First-principles data

* COZr4 in #10: HSE06 formation energy -1.3 eV/atom
* Fe2MoNiTa2 in #12: EAM (force field) volume 14 Å^3/atom
* Sc4Zn3Mg in R-3m, on the lattice of Sc4Zn3Al: PBEsol average DOS within approximately ±0.2 eV of the Fermi level 0.963 states/eV per atom
* Si3Sn in #59, -4.5% uniaxial strain along [010], other dimensions held: CAM-B3LYP calculated electronic band gap 3.4 eV
* Sc2TiGaO in P4/mmm: r²SCAN average DOS within approximately ±0.2 eV of the Fermi level 0.646 states/eV per atom, electron spin polarization in an energy window around E_F 6.41 %, maximum spin magnetic moment on a single atom 0.609 Bohr magnetons
* CaINSr in #186: PET-MAD-S 1.6 (machine-learned potential) elastic stiffness c44 27.97 GPa, Poisson's ratio (Hill) 0.236, polycrystalline longitudinal elastic wave velocity v_l 4.500 km s⁻¹, transverse sound velocity v_t of the polycrystalline aggregate 2.646 km s⁻¹, Debye temperature from elastic wave velocities 299.3 K
* Nb2O8W in #8: r²SCAN calculated electronic band gap 2.2 eV
* Ge2LaSiZn in #107: HSE06 (remark: doubtful: it includes the strain energy of another functional's geometry) formation energy -0.3 eV/atom
* Ta4AlW5 in P4/mmm: HSE06 calculated electronic band gap 0.0 eV
* FeLaMnSi2 in #119: HSE03 volume 19 Å^3/atom
* AuPd2V in #123: vdW-DF-C09 volume 15 Å^3/atom
* AlIn4P3Sb2 in #8: HSE03 calculated electronic band gap 0.7 eV
* Ge2Ti2VZr in #115: RPA@r²SCAN (remark: doubtful: it includes the strain energy of another functional's geometry) energy of mixing ΔE_mix (reference states: TiVGe and TiZrGe, both in space group P4/nmm) 31.14 meV per atom
* Ir5In in P-62m: PET-OMAD-S (machine-learned potential) lowest zone-centre optic mode frequency (negative when imaginary) 107.9 1/cm
* NiCuTe in P4/nmm: PBEsol (remark: without LO-TO splitting) maximum zone-center phonon frequency (no LO-TO splitting) 208 1/cm
* AlN3ScY in #156, -1% uniaxial strain along [0001]: LAK calculated smallest direct gap 2.150 eV